DFT results

DSH run on B2Ba3Hf3O12 in P-62m, no. 189 finished: calculated band gap = 6.74 eV
evGW@r2SCAN run on Al2AsGaP2 in P3m1, no. 156 finished: calculated band gap = 2.27 eV
DFT (LDA) run on CuNi2Ti in P4/mmm, no. 123 finished: calculated band gap = 0.00 eV
DFT-PBEsol run on AgLaOSe in P4/nmm, no. 129, +2% uniaxial strain along [001] finished: calculated band gap = 1.19 eV
DFT-HSE06 run on BeNa2SiSe4 in I-4 finished: calculated band gap = 3.69 eV
evGW0@PBEsol run on Cs2S3SeSrZn2 in Cm, no. 8 finished: calculated band gap = 3.67 eV
DFT (LDA) run on CPZr2 in P4/mmm, no. 123 finished: calculated band gap = 0.00 eV
SCAN+rVV10 run on ScPSe3 in P21/m finished: calculated band gap = 0.49 eV
B1WC run on GeO4Si in Cmmm, no. 65, at 9 GPa finished: calculated band gap = 5.36 eV
DFT-r2SCAN run on Pd2CuGa in P4/mmm finished: calculated band gap = 0.00 eV
DFT-HSE06 run on As5Ga3In3N in Pmm2, no. 25 finished: calculated band gap = 0.00 eV
DFT-HSE06 run on CdFeRhSc in I-4m2, no. 119 (remark: doubtful: it relaxed to a cell whose proportions differ from the given one's by over 8%) finished: calculated band gap = 0.00 eV
PBEsol+DMFT run on CrHfMo3Zr in R3m, no. 160 finished: calculated band gap = 0.00 eV
r2SCAN+rVV10 run on Pt2Mo-type VNi2 in Immm, +3% uniaxial strain along [001], other dimensions held finished: calculated band gap = 0.00 eV
rSCAN run on CuAl3As2Te2 in P-4m2 finished: calculated band gap = 1.08 eV
DFT-HSE06 run on CaHgCl2 in R-3m, +2.25% shear strain between [0001] and [11-20] finished: calculated band gap = 3.61 eV